formula  space group  system  method  remark  result
Au6 Hf1 Pd2  C2/m, no. 12  -  r²SCAN+SOC  doubtful: it includes the strain energy of another functional's geometry  ΔH_f -0.4 eV/atom
Ga2 Ni1 Sc1 (001)  Cmcm, no. 63  slab thickness = 9.6 Å  SevenNet-l3i5 (machine-learned potential)  -  surface energy per unit area 1.2 J/m2